DFT results

compound; system; theory; remark; result
Ru substituting for Si at the coincidence interface of C54 TiSi2(001) with two sheets of graphene; one solute atom per 0.59 nm², matched at 1:4 surface cells, rotated by 0.1°, graphene strained by -2.8% and -3.4%, with a the shortest axis and c the longest; r²SCAN+rVV10; "not checked against measurements; an idealized interface, with no sites tried inside the graphene"; minimum segregation energy over all sites, relative to a substitutional site in bulk TiSi2 (negative if bound) -2.60 eV
Cl substituting for Si at the coincidence interface of C54 TiSi2(001) with N-terminated TiN(111); substituting on the most open Si site, one solute atom per 1.38 nm², matched at 7:19 surface cells, rotated by 4.2°, TiN strained by -3.1% and -3.6%, with a the shortest axis and c the longest; DFT-r2SCAN; "not checked against measurements; an idealized interface, with no sites tried inside the TiN; may depend strongly on the coverage"; solute binding energy relative to a substitutional site in bulk TiSi2, negative if bound -0.92 eV
Cl replacing Si at the bcc Ta(110)/C54 TiSi2(001) coincidence interface; substituting on the most compressed Si site, one solute atom per 1.18 nm², matched at 6:15 surface cells, rotated by 10.7°, Ta strained by 1.6% and 0.2%, with a the shortest axis and c the longest; DFT-r2SCAN; "not checked against measurements; an idealized interface, with no sites tried inside the Ta"; solute binding energy relative to a substitutional site in bulk TiSi2, negative if bound -0.30 eV